Computed values

Formula & Symmetry & System & Method & Result \\
\hline
Ruddlesden-Popper dibarium stannate & #139 & (001) surface plane, thickness t = 13.3 Å & HSE06@PBE & calculated E$_{gap}$ 3.94 eV \\
AuCu$_{3}$Sn$_{4}$ & #10 & point defect Bi$_\text{Sn}$ (next to 2 Au and 4 Cu), 1 of 16 replaced & PBE & substitutional energy 0.31 eV \\